Simulation summary

compound, space group, system, method, remark, result, measured
ZrAg4As3, "P21/m, no. 11", -, r2SCAN+rVV10, -, volume 18.4 Å³ per atom, -
LiGeSe, "P-3m1, no. 164", -, r2SCAN+rVV10, -, formation energy -0.74 eV per atom, -
TiFeGe, "P-62m, no. 189", -, r²SCAN, -, density 6.93 g/cm³; energy above competing phases 17 meV/atom; cohesive energy 4.91 eV/atom; states at Fermi level 0.51 per eV per atom, -
TbSn3Bi5, "P3m1, no. 156", -, r2SCAN+rVV10, -, volume 32.3 Å³ per atom, -
Mn2Cu, Fmmm, -, r²SCAN, -, bulk modulus 97 GPa, -
YHf3N3, "R-3m, no. 166", -, r²SCAN, -, formation energy -1.71 eV per atom, -
CrFe3Ru4, "P4/mmm, no. 123", -, r²SCAN, -, magnetic moment 0.00 μB per atom, -
Fe5Co3, Im-3m, -, r²SCAN, -, magnetic moment 2.38 μB per atom, -
Cu2SiO4, I41/a, -, HSE, -, theoretical least direct gap 3.60 eV, -
BaHfSe3, "Pnma, no. 62", -, r2SCAN+rVV10, -, bulk modulus 51 GPa, -
BaZrNbSe5, "P1, no. 1", -, r²SCAN, the magnetic order is undecided, largest atomic moment 0.13 μB; magnetisation 0.01 T; size of the spin polarisation at Fermi level 14 %, -
Pd15Si8, "P63/m, no. 176", no spin, r²SCAN, -, density 9.33 g/cm³; cohesive energy 4.97 eV/atom; states at Fermi level 0.13 per eV per atom, -
CrRuTe3, "C2/m, no. 12", -, r2SCAN+rVV10, the magnetic order is undecided, largest atomic moment 2.99 μB; magnetisation 0.25 T; size of the spin polarisation at Fermi level 39 %; lead of parallel spins over the best other order 0.0 meV per magnetic atom, -
Mn3Si4O12, "P-1, no. 2", -, r2SCAN+U+rVV10, -, shear modulus 38 GPa; Young's modulus 97 GPa, -
rhombohedral antimony selenide, -, no spin, r2SCAN+rVV10, -, formation energy -0.27 eV per atom, "Sb2Se3 (Pnma): formation enthalpy -128.7 kJ/mol, or -0.2668 eV/atom (298.15 K, weighted average of two determinations, calorimetry)"
Mn3(P2S6)S, "P3m1, no. 156", -, HSE, -, theoretical least direct gap 1.63 eV, -
TaO2(NO3), "Cmcm, no. 63", -, r2SCAN+rVV10, -, formation energy -1.57 eV per atom, -
PbOs2O6, "P-31m, no. 162", -, r²SCAN, -, bulk modulus 103 GPa, -
Li6Mn2ON2S, "P4bm, no. 100", -, r²SCAN, -, formation energy -1.08 eV per atom, -
Ti2TaC2, "R-3m, no. 166", -, r²SCAN, -, largest atomic moment 0.15 μB; magnetisation 0.12 T; size of the spin polarisation at Fermi level 0.00 %; lead of parallel spins over the best other order 12 meV per magnetic atom, -
LiScTe2(01-11) slab, "P-3m1, no. 164", -, r2SCAN+rVV10, -, surface energy 0.56 J/m², -
Ge4TeSe3(10-14) slab, "R3m, no. 160", -, r2SCAN+rVV10, -, surface energy 0.33 J/m², -
Mn2AlGe, "I4/mmm, no. 139", -, r²SCAN, -, largest atomic moment 3.23 μB; magnetisation 0.00 T; size of the spin polarisation at Fermi level 0.00 %; lead of parallel spins over the best other order -111 meV per magnetic atom, -
LiCo3C, "Pm-3m, no. 221", -, GGA-PBEsol, -, largest atomic moment 0.67 μB; magnetisation 0.46 T; size of the spin polarisation at Fermi level 86 %; lead of parallel spins over the best other order 27 meV per magnetic atom, -